Within GGA-PBEsol, TcRuSi in I4mm is found to have a mean atomic volume of 12.9 A^3/atom.
PdMoO4 in Cmmm, no. 65 was studied in r2SCAN+U, where its mean atomic volume equals 11.1 A^3/atom.